lithium manganese fluoride (Li2MnF3) (P4/mmm, tetragonal) by HSE06 → highest magnetic moment on any atom 4.34 μB, magnetization 0.00 T, energy change from FM to the most stable non-FM ordering -94 meV per magnetic atom